| crystal | case | theory | remark | result |
|---|---|---|---|---|
| zincblende indium monophosphide | migration of the Ge_In–Va_In pair, path: the lowest for long-range travel, charge -2 | r²SCAN | this method missed its lab check | volume of migration, defined as +∂Em/∂p 0.2 Å3; strain derivative of the migration barrier for biaxial strain in the (001) plane (tensile positive), minimum over orientations -56 meV/%; rate of change of the diffusion barrier with equibiaxial tensile strain in the (001) plane, highest value over orientations 110 meV/%; smallest signed change in migration barrier per unit tensile strain over all orientations, uniaxial stress along [110] -34 meV/%; largest (most positive) strain coefficient of the migration energy among orientations, under uniaxial tension along [110] 64 meV/% |
| bare W(110) | Mo(CO)6 adsorbed on a full inhibitor layer of benzaldehyde (bound by benzaldehyde → C7H5O* + ½ H2; 2.0 per nm²), 1.48 nm² cell, gas at 10 Pa | transition-state theory on r²SCAN+rVV10 | not checked against measurements; with estimated vibrations | log10 θeq of the intact molecule at 250 °C, neglecting reactions -8.6 |
| a 4-atom Ti cluster on monolayer WSe2 | unreacted with the surface | HSE06+D3(BJ)//r²SCAN+rVV10 | the same calculation in r2SCAN+rVV10 missed its lab check | energy of the heaped or upright form less the flat-lying form -0.27 eV |
| amorphous Ga-Zn mixed oxide with a molar Ga-to-Zn ratio of 1:1 | Ga atom (bonded to 4 O at 1.80 to 1.86 Å), defect-free, quenched sample 2 | LAK on r²SCAN geometries | such values missed their lab check; a learned potential made the glass | C_Q (e²qQ/h) of ⁷¹Ga 9.5 MHz |